Formula & Symmetry & System & Functional & Result & experiment \\
\hline
O$_{16}$PdSi$_{7}$ & C2 & - & r2SCAN & volume 15.1 Å³/atom & - \\
Ba3VO5 & I4/mcm & (101) surface & the study of adsorption in HSE06 (starting from r2SCAN's structures) & adsorption energy of OH by HSE06 -1.87 eV & - \\
GdI$_{6}$Na$_{3}$ & C2 & - & HSE06 & computed least direct gap 4.17 eV; computed band gap with spin-orbit coupling 3.63 eV & - \\
As$_{2}$Rb$_{2}$Zr & Ibam & (0 1 0) slab & RPBE & adsorption energy of H by RPBE 0.73 eV & - \\
orthorhombic CeO$_{3}$Sr & - & - & the study of doping limits (r2SCAN, against HSE06's band edges) & p-type doping limit above the valence-band top 1.50 eV & - \\
AgCaF$_{3}$ & R3c & - & r2SCAN & shear modulus 17 GPa; Young's modulus 46 GPa & - \\
GaInMgTe$_{4}$ & I$\bar{4}$ & - & HSE06 & computed least direct gap 2.13 eV; computed band gap with spin-orbit coupling 1.84 eV & - \\
cubic BAs & F-43m & - & r2SCAN+rVV10 & computed band gap 1.32 eV & band gap 1.82 eV (zincblende) \\